Ca3Pd4Ge4 (Immm) by r2SCAN meta-GGA (remark: without LO-TO splitting) → maximum zone-center phonon frequency (no LO-TO splitting) 254 cm^-1
Si2BAs (No. 122) by r2SCAN meta-GGA (remark: without LO-TO splitting) → maximum zone-center phonon frequency (no LO-TO splitting) 752 cm^-1
Ca2GaMoO6 (No. 14) by r2SCAN+U (remark: without LO-TO splitting) → maximum zone-center phonon frequency (no LO-TO splitting) 799 cm^-1
Ga2Te5 (C2/m) by r2SCAN+rVV10 (remark: without LO-TO splitting) → maximum zone-center phonon frequency (no LO-TO splitting) 250 cm^-1
BaPr2ZnS5 (I4/mcm) by r2SCAN meta-GGA (remark: without LO-TO splitting) → maximum zone-center phonon frequency (no LO-TO splitting) 380 cm^-1
Cu2MgSiSe3S (No. 8) by r2SCAN meta-GGA (remark: without LO-TO splitting) → maximum zone-center phonon frequency (no LO-TO splitting) 462 cm^-1
Cu3PO4 (No. 164) by r2SCAN meta-GGA (remark: without LO-TO splitting) → maximum zone-center phonon frequency (no LO-TO splitting) 1037 cm^-1
KAsOF4 (No. 14) by r2SCAN meta-GGA (remark: without LO-TO splitting) → maximum zone-center phonon frequency (no LO-TO splitting) 763 cm^-1
ThAu2Ge2 (No. 139) by r2SCAN meta-GGA (remark: has imaginary modes; without LO-TO splitting) → maximum zone-center phonon frequency (no LO-TO splitting) 272 cm^-1
Ba2SiTe4 (No. 11) by r2SCAN+rVV10 (remark: without LO-TO splitting) → maximum zone-center phonon frequency (no LO-TO splitting) 363 cm^-1
Ca2MnWO6 (No. 146) by r2SCAN+U (remark: without LO-TO splitting) → maximum zone-center phonon frequency (no LO-TO splitting) 804 cm^-1
spinel ZnCr2S4 (Fd-3m) by PBEsol+U (remark: without LO-TO splitting) → maximum zone-center phonon frequency (no LO-TO splitting) 379 cm^-1